Computed values

[DFT-HSE06] SiCO4 (C2221), (110) surface, 9.0 Å film: E_vac − E_VBM = 10.41 eV
[optB88-vdW] In2Ga3AlP6 (Pm, monoclinic) (remark: doubtful: it includes the strain energy of another functional's geometry): mixing enthalpy with respect to Pm Ga5AlP6 and Pm In5AlP6 = 16.52 meV per atom
[RPBE+D3] (1 1 0)-oriented cadmium(II) oxide surface (F-43m, cubic), film 5.5 angstroms in thickness (remark: doubtful: it includes the strain energy of another functional's geometry): γ_surf = 0.92 J m⁻² [experiment: CdO (Fm-3m): mean surface energy 0.5 J/m² (rough surface enthalpy from heat of dissolution of powder, heat of solution calorimetry)]
[DFT-PBEsol] (11-20)-oriented Zr2CN surface (R-3m, rhombohedral), film 8.2 angstroms in thickness: vacuum work function = 3.13 eV
[revPBE] lead chloride iodide, atomically thin sheet (remark: doubtful): E_vac − E_VBM = 6.59 eV
[PET-OMAD-S (machine-learned potential)] Zn2STe (P3m1, trigonal): volume = 23.5 Å³/atom
[DFT-PBE] HfTiS4 (Pc, monoclinic): harmonic average of the effective mass of holes over crystal directions = 0.395 m_e, G_Hill = 39.40 GPa, isotropic Young's modulus in the Voigt–Reuss–Hill (VRH) scheme = 100.5 GPa, Voigt-Reuss-Hill Poisson ratio ν_VRH = 0.275, aggregate compressional wave velocity VP = 4.996 km/s
[HSEsol] Ge2Si (C2/m, monoclinic): calculated width of the largest electronic gap close to EF = 0.852 eV, calculated HOMO-LUMO energy gap ΔEHL = 0.852 eV
[DFT-PBEsol] ZnSc2O4 (R3m, rhombohedral): volume = 11.8 Å³/atom
[PET-MAD-S 1.6 (machine-learned potential)] (0001)-oriented alpha-gallium(III) oxide surface (R-3c, rhombohedral), film 9.1 angstroms in thickness: γ_surf = 1.21 J m⁻²
[PBE+D3(BJ)] W3S4Se2 (Cm), sheet, 2 layers (remark: doubtful): E_vac − E_VBM = 5.60 eV
[DFT-PBEsol] (1 0 0)-oriented InGaAs2 surface (Pmn2_1, orthorhombic), film 8.3 angstroms in thickness: E_vac − E_CBM = 3.94 eV